| Compound | Symmetry | Case | Method | Volume [Å^3/atom] |
|---|---|---|---|---|
| BaHg | Pm-3m | -1% biaxial strain in the (001) plane | DFT (PBE) | 36.9 |